Computed values

Formula; Space group; System; Functional; Remark; E_form [eV]
Y-Ir-Rh compound Y₂IrRh; P4/mmm, no. 123; neutral Y-on-Ir antisite (Y(Ir)), 32-atom cell, from the pure elements; LDA; doubtful: it includes the strain energy of another functional's geometry; 1.87
magnesium copper antimonide (MgCuSb); Cmc2₁, no. 36; neutral Mg-on-Cu antisite (Mg(Cu)), 24-atom cell, from the pure elements; GGA-PBEsol; -; 0.63
Mg-Sc-Pd compound Mg₂ScPd₃; P4/mmm, no. 123; neutral Pd-on-Mg antisite (Pd(Mg)), 24-atom cell, from the pure elements; HSE; doubtful: it includes the strain energy of another functional's geometry; 0.40
hafnium niobium carbide (Hf₃NbC₄); Cmmm, no. 65; neutral Hf vacancy (V(Hf)) (site 1 of 2), 32-atom cell, from the pure elements; r²SCAN+SOC; doubtful: it includes the strain energy of another functional's geometry; 7.70
TiCu3S4; I-42m; neutral Cu vacancy (site 2 of 2), 32-atom cell, from the pure elements; HSE; doubtful: it includes the strain energy of another functional's geometry; 2.00
Au-Cu compound AuCu₂; P6₃/mmc, no. 194; neutral Cu vacancy (V(Cu)) (6-fold site), 36-atom cell, Cu-rich; r²SCAN; -; 0.36
V-Mn-Ru compound V₆MnRu; Amm2, no. 38; neutral vanadium-on-Mn antisite, 32-atom cell, from the pure elements; HSE; doubtful: it includes the strain energy of another functional's geometry; -1.25
zirconium copper aluminum silicide (Zr₃CuAl₃Si₂); P31m, no. 157; neutral Si-on-Al antisite (Si(Al)), 54-atom cell, from the pure elements; GGA-PBEsol; -; 0.35
ScHf2ZrN4; P2/m; neutral Zr vacancy, 32-atom cell, from the pure elements; MS0; doubtful: it includes the strain energy of another functional's geometry; 2.42
HfZr3CN3; P4mm; neutral Zr vacancy (next to 4 C and 2 N), 32-atom cell, from the pure elements; r²SCAN+SOC; doubtful: it includes the strain energy of another functional's geometry; 5.35
BaPtAl6; P4/mmm; neutral Al vacancy (9-fold site), 32-atom cell, from the pure elements; GGA-PBEsol; -; 2.05
Zr-Ti-Pt compound Zr₃Ti₂Pt₃; P6₃/mcm, no. 193; neutral Pt-on-Zr antisite (Pt(Zr)), 32-atom cell, from the pure elements; r²SCAN; -; 0.38